Computed values

dissociation of adsorbed HCOOH into adsorbed COOH and H on F-precovered Mo(110) (7.1 F atoms per nm²), 1.12 nm² surface supercell by rev-vdW-DF2 (remark: this method missed its lab check on clean surfaces' barriers; the barrier may be too high, as the path starts above the reactants' lowest state; the layer rearranges into a higher form than its reference, and a lower one may exist; any barrier to entering the layer is left out) → energy of the transition state relative to the gas-phase reactant -0.84 eV